First-principles data

| crystal | symmetry | theory | mean atomic volume [Å³/atom] |
|---|---|---|---|
| W3Ta3Co7 | #160 | EAM (force field) | 13.8 |